{"compound": "wurtzite AlN", "system": "substitutional oxygen impurity at the nitrogen site paired with a substitutional zirconium impurity at the aluminum site (O(N)–Zr(Al)), charge 0, spin 1, about Cs symmetry, nucleus: Al with 4 N at 1.84 to 1.90 Å, 3.26 Å from the atom with the most spin, mean of 2 alike", "method": "DD-PBE0 on HSE06 geometries", "remark": "the ground state is unsure; the sign means little, as η is near 1", "²⁷Al CQ [MHz]": -2.59}